Calculated properties

| crystal | system | theory | remark | Mo–N distance in the transition state, breaking bond [Å] | imaginary frequency of the transition state (magnitude, rigid slab) [cm^-1] | net adsorbate charge at the transition state from Bader analysis [e] | ΔZPE‡ (forward) [eV] |
|---|---|---|---|---|---|---|---|
| Mo(NH2)F6* dissociation to MoF6* + NH2* on β-Mo2N(001) (Mo/N termination) | - | rev-vdW-DF2 | the barrier may be too low, as DFT didn't follow the whole path | 2.96 | 154 | -1.67 | -0.06 |
| reaction Mo(N(CH3)2)4* → Mo(N(CH3)2)3* + N(CH3)2* on Mo(110) precovered with 4.6 H per nm² | surface cell area 1.75 nm² | rev-vdW-DF2 | - | 2.81 | 76 | -0.88 | -0.01 |